First-principles data

(010)-oriented orthorhombic Co1 Si1 Zr2 surface (Pmc21), film 15.9 angstroms in thickness by MS-PBEl => density of states within about 0.2 eV of the Fermi level 1.026 states/eV per atom
CoAg3Cu2 (P3m1), (11-20) surface, 5.4 Å film by HSE => density of states within about 0.2 eV of the Fermi level 0.284 states/eV per atom, largest spin moment on one atom 2.066 μB
(010)-oriented orthorhombic Ca1 Rh1 Zn1 surface (Pnma), film 13.1 angstroms in thickness by vdW-DF3-opt1 => density of states within about 0.2 eV of the Fermi level 0.441 states/eV per atom
Cr1 Ta4, (100) film, ~7 Å thick ({210} of the parent cubic lattice) by GGA-PBEsol => density of states within about 0.2 eV of the Fermi level 1.159 states/eV per atom
orthorhombic Co1 Fe2 Mn2 (Fmmm) by GGA-PBEsol => density of states within about 0.2 eV of the Fermi level 1.500 states/eV per atom, spin polarisation near the Fermi level 20.59 %, shear modulus (Hill average) 93.03 GPa, Young's modulus (Hill average) 246.2 GPa, largest spin moment on one atom 1.997 μB, Poisson's ratio (Hill average) 0.323
Ir4RhAl5 (P4/mmm), (110) surface, 8.5 Å film by DFT-LDA => density of states within about 0.2 eV of the Fermi level 0.421 states/eV per atom
(001)-oriented orthorhombic Au5 Cu6 Pt1 surface (Immm), film 11.8 angstroms in thickness by r2SCAN+SOC (remark: doubtful) => density of states within about 0.2 eV of the Fermi level 0.300 states/eV per atom
(100)-oriented orthorhombic Ag1 Nb1 Se3 surface (Cmcm), film 5.2 angstroms in thickness by r2SCAN+SOC => density of states within about 0.2 eV of the Fermi level 0.507 states/eV per atom
(110)-oriented orthorhombic Ge2 La1 Ni1 surface (Pnma), film 9.0 angstroms in thickness by r²SCAN => density of states within about 0.2 eV of the Fermi level 0.500 states/eV per atom
(100)-oriented tetragonal Ge2 Mo1 Ti2 surface (P4/mbm), film 13.2 angstroms in thickness by GGA-PBEsol => density of states within about 0.2 eV of the Fermi level 0.711 states/eV per atom
(110)-oriented tetragonal Ir2 V1 Zn1 surface (P4/mmm), film 9.9 angstroms in thickness by rev-vdW-DF2 => density of states within about 0.2 eV of the Fermi level 0.665 states/eV per atom
(11-20)-oriented trigonal Au2 Ga2 Sc1 Y1 surface (P-3m1), film 4.4 angstroms in thickness by HSE => density of states within about 0.2 eV of the Fermi level 0.580 states/eV per atom
monoclinic Au3 Pd4 Ta2 (C2/m) by HSE => density of states within about 0.2 eV of the Fermi level 0.219 states/eV per atom
(100)-oriented tetragonal Ni1 Sb2 U1 surface (P4/nmm), film 8.6 angstroms in thickness by GGA-PBEsol => density of states within about 0.2 eV of the Fermi level 2.050 states/eV per atom, spin polarisation near the Fermi level 63.80 %, largest spin moment on one atom 2.030 μB
(110)-oriented cubic Fe1 Mn2 Sn1 surface (F-43m), film 6.3 angstroms in thickness by HISS => density of states within about 0.2 eV of the Fermi level 0.327 states/eV per atom, spin polarisation near the Fermi level -21.25 %, largest spin moment on one atom 4.484 μB
(10-11)-oriented hexagonal Ba1 Ga3 surface (P63/mmc), film 14.5 angstroms in thickness by r2SCAN+D3(BJ) => density of states within about 0.2 eV of the Fermi level 0.570 states/eV per atom